Calculated properties

According to HISS, Co on Hf's site in monoclinic HfO2 (P21/c) (net spin 4 μB at charge +1 and 5 μB at charge 0, in a metastable form at charge +1) (remark: the same atoms are lower as another defect; may be a broken-symmetry spin state; the host also self-traps holes; such values missed their lab check) has a vertical optical ionization energy, hole to the valence band, initial charge state +1 of 2.25 eV.

According to ωB97X-D3(BJ), the reactant complex of the gas-phase reaction Hf(N(CH3)2)3Cp + C6H5OH → Hf(OC6H5)(N(CH3)2)3 + CpH (singlet; second reactant: a molecular model of a phenolic hydroxyl; surface modeled: an oxidised carbon mask, or a resist) has an entropy difference ΔS vs. free reactants (298 K, 1 bar) of -187.2 J/(mol K) and a Hirshfeld partial charge summed over the first reactant's atoms of 0.08 e.

At the r2SCAN ΔSCF on r2SCAN+rVV10 geometries level, a surface Mo atom (bonded to 10 Mo, and to 2 C of the adsorbate; 0.2 Å above the adsorbate-free surface's top heavy atom; one of 2 alike) beside intact adsorbed MgCp2 on clean Mo(110) (θ = 0.89 nm⁻²) (remark: its lab check passed, but had no case like this; partly dissociated, with a bond stretched by over 18%) shows a Mo 3d5/2 core-level binding energy (CLBE, Fermi-level reference, aligned to one measured peak) of 227.83 eV, a molybdenum 3d5/2 core-electron binding energy shift (ΔCEBE) from the same level in the substrate of -0.06 eV, a Mo 3d5/2 initial-state shift vs. the substrate line of 0.08 eV and a final-state contribution to the Mo 3d5/2 core-level shift relative to the substrate peak of -0.14 eV.

According to DFT-HSE06, beta′-AgZn (Pm-3m, no. 221) (DFT-r2SCAN optimised crystal structure) has a ρλ at constant λ of 8.18 ×10⁻¹⁶ Ω m².

According to r2SCAN-D4//ωB97X-D3(BJ), the gas-phase ion-pair formation e⁻ + Ir(CNMe) → Ir⁺ + CNMe⁻ (as loosely held pieces) + e⁻ (CNMe: methyl isocyanide) (remark: not checked against measurements; a ground state's spin is unsure) has a 0 K thermochemical threshold energy of 12.04 eV.

At the transition-state theory on r2SCAN+rVV10 level, HfCl4 adsorbed on a full inhibitor layer of butanethiol (bound by BuSH + OH* → C4H9S* + H2O; 3.1 per nm²) on amorphous Ta2O5 surface with an OH density of 4.7 nm⁻² (1.27 nm² surface unit cell) (remark: not checked against measurements; one patch of a glass that a learned potential made; the slab has a lower form; with estimated vibrations) shows an Arrhenius activation energy for molecular desorption (250 °C) of 1.54 eV, a log10 of the prefactor of molecular desorption in s⁻¹ at 250 °C of 17.5, a decadic logarithm of the molecular desorption rate constant in s⁻¹ at 150 °C of -0.9, a decadic logarithm of the molecular desorption rate constant in s⁻¹ at 250 °C of 2.7 and a decadic logarithm of the molecular desorption rate constant in s⁻¹ at 350 °C of 5.0.

According to r2SCAN+rVV10, the band of the symmetric N-C stretch of CH3 bonded to N (mixed with the rock of CH3 bonded to N; 3 modes per cell) at the reacting site after the step Si-H* + Hf(NMe2)4 → Si-Hf(NMe2)3* + HNMe2 on H-terminated Si0.5Ge0.5(100)-(2×1) (one H per dimer atom) (1.2 nm² supercell) (remark: one random arrangement of the alloy; the product may have lower forms) has an ω_harm (intensity-weighted mean) of 959 1/cm and a harmonic wavenumber after deuteration (H → D) of 831 1/cm.

According to DFT-r2SCAN, a C interstitial in body-centered cubic Nb (in the lowest-lying minimum on its diffusion path) (remark: the same calculation in PBEsol missed its lab check) has a P_min, lowest principal value of the elastic dipole tensor Pij (P > 0 for expansion) of 7.9 eV, an intermediate eigenvalue of the elastic dipole tensor (positive for lattice expansion) of 7.9 eV and a largest eigenvalue of the defect force-dipole tensor (positive when the defect expands the lattice) of 14.9 eV.

At the r2SCAN+rVV10 level, RuCpEt(CO)2 adsorbed on α-cristobalite SiO2(101) with 4.9 single silanols per nm² (coverage 0.61 × 10¹⁴ cm⁻², molecular state) shows a shortest O-H···O hydrogen bond length, from surface H to acceptor O of 1.99 Å and a largest Ru-C bond length change upon adsorption of -0.015 Å.

At the optB88-vdW//rev-vdW-DF2 level, the reaction Nb(N(CH3)2)2* → Nb(CH3NCH2)(N(CH3)2)* + H* on Si-terminated NbSi2(10-12) (remark: the same calculation in rev-vdW-DF2 missed its lab check) shows a reaction barrier measured from the adsorbed reactant of 1.25 eV.

At the ωB97M-V//ωB97X-D3(BJ) level, the gas-phase dissociation Ru(PhEt)(dmbd)⁺ → Ru(dmbd) + PhEt⁺ (PhEt: ethylbenzene, dmbd: 2,3-dimethylbutadiene) (remark: not checked against measurements) shows a 0 K dissociation energy of 5.69 eV.

At the DFT-r2SCAN level, an In atom (bonded to 5 O; 3.65 Å from the defect) at an O vacancy (charge 0; the missing O was bonded to 1 In, 1 Ga and 2 Zn; nearest metals In at 1.7 Å, Zn at 1.9 Å, Zn at 2.1 Å, Ga at 2.6 Å and In at 3.3 Å) in glassy InGaZnO4 (remark: not checked against measurements; a learned potential made the glass; with the core hole its sign may differ) shows an In 1s binding energy shift in the initial-state approximation, relative to the In mean in the pristine film of 0.07 eV and an initial-state In 1s core-level binding energy shift relative to the same atom in the defect-free structure of 0.08 eV.

At the RPBE ΔSCF on r2SCAN+rVV10 geometries level, a Cl atom (in Cl2MoO; bonded to Mo, and to Al of the surface) of the adsorbed product of the step MoO2Cl2 → MoOCl2* + O* on clean Al(111) (θ = 0.91 nm⁻²) (remark: not checked against measurements; the product may have lower forms) shows a BE(Cl 2p3/2) + Φ(adsorbate-free surface) − BE(Cl 2p3/2, Cl bonded to Mo in MoO2Cl2 gas) of -3.63 eV.

According to DFT-HSE06, Al on C's site in C (Fd-3m) (charge 0, spin 1/2, about C3v symmetry, nucleus: C with 4 C at 1.54 Å, 2.73 Å from the atom with the most spin, mean of 3 alike) has a smallest-magnitude principal value of the ¹³C hyperfine tensor of -2.49 MHz, a ¹³C hyperfine tensor eigenvalue with the second-largest absolute value of -3.97 MHz, a principal ¹³C hyperfine coupling constant of largest magnitude of -4.32 MHz and a core-polarization correction to the ¹³C Fermi-contact hyperfine coupling of 0.01 MHz.

According to ωB97M-V/SMD//B3LYP-D4, the aqueous cleavage of the Si-O bond of SiH3-OH by HF2⁻ (3 further explicit waters, etchant at 1 mol/L, associative path) (remark: this method missed its lab check; the change with temperature is unreliable) has a Gibbs energy of activation at 80 °C taken as the largest increase from the reactants or any preceding minimum of 67.1 kJ mol⁻¹ and a common logarithm of the transition-state theory (TST) rate per bond per second in 1 molar etchant at 80 °C of 2.9.

According to DFT-HSE06, N on O's site in bixbyite In2O3 (Ia-3) (charge 0, spin 1/2, about C1 symmetry, nucleus: In with 5 O at 2.10 to 2.21 Å and 1 N at 2.48 Å, 2.48 Å from the atom with the most spin) has a quadrupolar coupling constant CQ of ¹¹⁵In of -114 MHz, a η_EFG of 0.68, a Voronoi spin population of the atom of 0.018 electrons, a s-projected spin magnetization within the atom's PAW sphere of -0.007 electrons, a p-projected spin magnetization within the atom's PAW sphere of 0.004 electrons and a d-orbital spin population in the atom's PAW sphere of 0.014 electrons.

At the PBE0-D3(BJ)//ωB97X-D3(BJ) level, the gas-phase ion-pair formation e⁻ + FeCp → Fe⁺ + Cp⁻ + e⁻ (remark: not checked against measurements; a ground state's spin is unsure) shows a 0 K thermochemical threshold energy of 8.61 eV.

At the DD-PBE0 on r2SCAN geometries level, an Ru atom dissolved interstitially in amorphous AlN (defect charge +4, EF at mid-gap, mean over cells (lowest-energy site in each)) (remark: not checked against measurements; a learned potential made the glass) shows a solution energy relative to a free Ru atom of 0.75 eV.

According to DFT (LDA), polar o-ZrO2 with 6.25% of the cations replaced by Y and 1.56% of the O sites left vacant as compensation ((001) thin film under +3% epitaxial strain, equal biaxial, one Zr30Y2O63 SQS supercell, single-domain, Cartesian 1 along the longest lattice vector of the polar cell, 3 along +P with fluorite as the zero of polarization) (remark: not checked against measurements) has an e33 of -2.41 C m⁻², an e31 of -2.64 C m⁻², an e32 of -2.05 C m⁻², an e15 of -0.53 C m⁻² and an e24 of 0.50 C m⁻².

According to r2SCAN-D4/SMD//B3LYP-D4, peracetic acid (PAA) oxidation of the Si–Si bond of the Si model cluster SiH2(OH)–SiH3 in aqueous solution (extra explicit H2O: 3, etchant: 1 mol/L, reaction type: multistep oxidation) (remark: this method missed its lab check) has a complexation free energy at 25 °C (reactant complex minus separated reactants) of 16.4 kJ mol⁻¹, a ΔG(separated reactants → intermediate adduct) at 25 °C of 54.1 kJ mol⁻¹, a relative free energy ΔG of transition state 2 (Si–O formation with rupture of Si–Si and O–O) at 25 °C with the separated reactants taken as zero of 44.1 kJ mol⁻¹ and a product-complex free energy at 25 °C, referenced to the free reactants of -510.0 kJ mol⁻¹.

At the ωB97M-V/SMD//B3LYP-D4 with no outer waters level, [Zr(C2H5NO2)(OH)2(H2O)4]²⁺(aq) (distorted dodecahedral, singlet, ligand bound by 2 carboxyl O, protonated at amine N; ligand, in any protonation state: glycinate) shows an intrinsic atomic orbital partial charge on zirconium of 1.75 e, an intrinsic atomic orbital charge on the glycinate ligand of 0.39 e, an average H2O ligand charge (IAO) of 0.19 e, a mean IAO partial charge on the OH ligands of -0.45 e and a net atomic charge of the most positive H from IAO population analysis of 0.440 e.

According to B2GP-PLYP-D3(BJ)//ωB97X-D3(BJ), the gas-phase dissociation SiMe3(CH2tBu) → SiMe3 + CH2tBu (remark: not checked against measurements) has a bond dissociation energy at 0 K of 3.69 eV.

According to ωB97X-D3(BJ), gaseous TeEtCl (name: chloro(ethyl)tellurium) has a ZPE correction of 1.826 eV.

According to r2SCAN+rVV10, a 3-atom Au cluster on bare NiSi(010), in the setting Pnma, whose b is the shortest axis (putative ground state, reactive adsorption included) (remark: this method missed its lab check; may include a change of the surface itself; it reacts with the surface, and a lower structure may well be missing; the thin slab distorts; the surface is metastable, as it has a lower form) has an average adatom–adatom binding energy per atom of the cluster, isolated-adatom reference (positive = attractive) of 0.01 eV, a formation energy per atom relative to the bulk metal of -0.27 eV and an energy released per atom on forming the adsorbed cluster from free gas-phase atoms (positive if exothermic) of 4.09 eV.